First-principles data

A neutral Ru antisite on the Al site in RuCu₃Al₈ (space group No. 221) (24-atom supercell, referenced to the pure elements) was studied in GGA-PBEsol, where its defect formation energy equals 1.10 eV.
A neutral S monovacancy in Cd₃ZnSSe₃ (space group No. 6) (32-atom supercell, referenced to the pure elements) was studied in GGA-PBEsol, where its defect formation energy equals 2.75 eV.
Within r2SCAN+rVV10, a neutral Al monovacancy (site 2 of 3) in TiCo₆Al₅ (space group No. 65) (36-atom supercell, referenced to the pure elements) (remark: doubtful: it includes the strain energy of another functional's geometry) is found to have a defect formation energy of 3.26 eV.
Within PET-MAD-S 1.6 (machine-learned potential), a neutral K monovacancy in potassium pentaselenide (space group No. 12) (K-rich case, periodic cell with 28 atoms) is found to have a defect formation energy of 2.76 eV.
Within GGA-PBEsol, a neutral Zn antisite on the Mg site (next to 2 Ba, 9 Mg and 1 Zn) in BaMg₁₁Zn (space group No. 2) (26-atom supercell, referenced to the pure elements) is found to have a defect formation energy of 0.01 eV.
A neutral In monovacancy (10-fold site) in SrIr₂In₉ (space group No. 191) (36-atom supercell, referenced to the pure elements) was studied in r2SCAN+D3(BJ)-ATM+SOC (remark: doubtful: it includes the strain energy of another functional's geometry), where its defect formation energy equals 1.05 eV.
A neutral Tl antisite on the Si site in Tl₂MnSiSe₄ (space group No. 121) (32-atom supercell, referenced to the pure elements) was studied in r2SCAN+rVV10 (remark: not the ground state; doubtful: it includes the strain energy of another functional's geometry), where its defect formation energy equals 1.79 eV.
Within r²SCAN, a neutral N monovacancy (next to 4 Ti and 2 Zr) in HfZr₃Ti₄N₄ (space group No. 6) (24-atom supercell, referenced to the pure elements) is found to have a defect formation energy of 4.52 eV.
A neutral native N interstitial in Y₆ScAlN₈ (space group No. 166) (48-atom supercell, referenced to the pure elements) was studied in HSE (remark: doubtful: it includes the strain energy of another functional's geometry), where its defect formation energy equals 1.48 eV.
Within r²SCAN, a neutral Ni-on-In antisite in LiZrNiIn (space group F-43m) (32-atom cell, from the pure elements) is found to have a defect formation energy of 2.68 eV.
Within PET-OMat-S (machine-learned potential), a neutral vanadium monovacancy in Ti₂VAu (space group No. 131) (32-atom supercell, referenced to the pure elements) is found to have a defect formation energy of 2.32 eV.
A neutral Ca monovacancy in Ca₆Mg₂N (space group No. 225) (36-atom supercell, referenced to the pure elements) was studied in r²SCAN, where its defect formation energy equals 1.41 eV.
Within PET-OMAD-S (machine-learned potential), a neutral Rh monovacancy (14-fold site) in Ti₃Rh₄Au (space group No. 166) (32-atom supercell, referenced to the pure elements) is found to have a defect formation energy of 2.25 eV.
A neutral In monovacancy (site 1 of 5) in In₅GaAl₂As₈ (space group No. 6) (32-atom supercell, referenced to the pure elements) was studied in r²SCAN (remark: doubtful), where its defect formation energy equals 3.80 eV.
A neutral Sn monovacancy (site 1 of 2) in Cd₃ZnSn₂O₈ (space group No. 6) (28-atom supercell, referenced to the pure elements) was studied in MACE-MPA-0 (machine-learned potential), where its defect formation energy equals 10.07 eV.
A neutral Au monovacancy in KTlAu₂Te₂ (space group No. 164) (24-atom supercell, referenced to the pure elements) was studied in HSE (remark: doubtful: it includes the strain energy of another functional's geometry), where its defect formation energy equals 0.39 eV.
A neutral Ga antisite on the Co site in Sc₃RuCo₂Ga₃ (space group No. 157) (27-atom supercell, referenced to the pure elements) was studied in SOGGA (remark: doubtful: it includes the strain energy of another functional's geometry), where its defect formation energy equals -0.99 eV.
Within optB88-vdW, a neutral H interstitial in SrCdSbBr (space group R-3m) (32-atom cell, from the pure elements) (remark: doubtful: it includes the strain energy of another functional's geometry) is found to have a defect formation energy of 1.10 eV.
A neutral Mo monovacancy (site 6 of 6) in HfVMo₁₄ (space group No. 65) (32-atom supercell, referenced to the pure elements) was studied in mBEEF (remark: doubtful: it includes the strain energy of another functional's geometry), where its defect formation energy equals 3.34 eV.
Within GGA-PBEsol, a neutral Cu monovacancy in TiRhCu₂ (space group No. 123) (32-atom supercell, referenced to the pure elements) is found to have a defect formation energy of 1.19 eV.
A neutral In vacancy in Mg7Au2In (space group I4/mmm) (50-atom cell, from the pure elements) was studied in r²SCAN, where its defect formation energy equals 1.66 eV.
Within optPBE-vdW, a neutral native Ca interstitial in ordered Sr₀.₂₅Ca₀.₇₅Pd (space group No. 123) (32-atom supercell, referenced to the pure elements) (remark: doubtful: it includes the strain energy of another functional's geometry) is found to have a defect formation energy of 2.50 eV.
Within MACE-MPA-0 (machine-learned potential), a neutral Ni antisite on the Ga site in NiZnGa (space group No. 131) (24-atom supercell, referenced to the pure elements) is found to have a defect formation energy of 0.71 eV.
A neutral Ga antisite on the Rh site (4-fold site) in Y₂Rh₃GaGe₄ (space group No. 115) (30-atom supercell, referenced to the pure elements) was studied in GGA-PBEsol, where its defect formation energy equals 0.82 eV.
A neutral N monovacancy (site 2 of 3) in In₂NAs (space group No. 1) (24-atom supercell, referenced to the pure elements) was studied in r²SCAN, where its defect formation energy equals 1.37 eV.
A neutral Au monovacancy in BaCaAu₂As₂ (space group No. 164) (24-atom supercell, referenced to the pure elements) was studied in vdW-DF3-opt1 (remark: doubtful: it includes the strain energy of another functional's geometry), where its defect formation energy equals 0.91 eV.
A neutral C vacancy in Ti2TaC2N (space group P-3m1) (24-atom cell, from the pure elements) was studied in SevenNet-0 (machine-learned potential), where its defect formation energy equals 1.05 eV.
Within LAK, a neutral O monovacancy (site 1 of 6) in Al₄GeSiO₁₀ (space group No. 38) (48-atom supercell, referenced to the pure elements) (remark: doubtful: it includes the strain energy of another functional's geometry) is found to have a defect formation energy of 6.44 eV.
Within r2SCAN+D4, a neutral N monovacancy (site 2 of 2) in Al₆N₅P (space group No. 157) (36-atom supercell, referenced to the pure elements) (remark: doubtful: it includes the strain energy of another functional's geometry) is found to have a defect formation energy of 5.89 eV.
Within PET-OMat-S (machine-learned potential), a neutral Al antisite on the Ga site (site 1 of 2) in Ga₂Al₅As₇ (space group No. 160) (42-atom supercell, referenced to the pure elements) is found to have a defect formation energy of -0.29 eV.
Within r2SCAN+SOC, a neutral W vacancy in W4Mo (space group I4/m) (25-atom cell, W-rich) (remark: doubtful: it includes the strain energy of another functional's geometry) is found to have a defect formation energy of 3.56 eV.
Within r²SCAN, a neutral Si-on-Pd antisite (11-fold site) in BaPd6Si4 (space group P-6m2) (33-atom cell, from the pure elements) is found to have a defect formation energy of 2.31 eV.